interstitial hydrogen close to the interface of SiO$_{2}$ with the (1$\bar{1}$00) face of 4H-SiC, 1.8 Å into the amorphous SiO2 from interface 2, bonded to 1 O at charge +1, bonded to 1 O at charge -1 by hybrid DFT (HSE06) (remark: one site in one model; involves a charge that breaks a bond of the interface's own; the H stays a proton, with its electrons on the stack's own atoms; this method missed its lab check) => Franck–Condon level for 0 → -1 above the valence band top of 4H-SiC 2.53 eV, reorganisation energy released in charge state -1 after vertical charge transition from 0 1.02 eV, Franck–Condon level for -1 → 0 above the valence band top of 4H-SiC 0.63 eV, reorganisation energy released in charge state 0 after vertical charge transition from -1 0.88 eV, ΔQ (0/-1) 2.3 amu^½ Å